DFT results

AgCrTe2 in R-3m, #166 by r2SCAN+rVV10 (remark: the magnetic order is undecided) → net magnetization 0.00 μ_B/atom
Lu2HfO5 in Pnma, #62 by DFT-r2SCAN → net magnetization 0.00 μ_B/atom
Be6HgH12 in R-3, #148 by r2SCAN+rVV10 → net magnetization 0.00 μ_B/atom
IrPd2Al2Pb in I4/mmm, #139 by DFT-r2SCAN → net magnetization 0.00 μ_B/atom
silicon(II) sulfide (SiS) in Cmcm, #63 by vdW-DF-cx → net magnetization 0.00 μ_B/atom
SrAgTe2 in P4/nmm, #129 by DFT-r2SCAN → net magnetization 0.00 μ_B/atom
Cs2AgSeCl in Cmc21, #36 by optB86b-vdW → net magnetization 0.00 μ_B/atom
Bi2RhIrSe2 in P21 by r2SCAN+rVV10 → net magnetization 0.00 μ_B/atom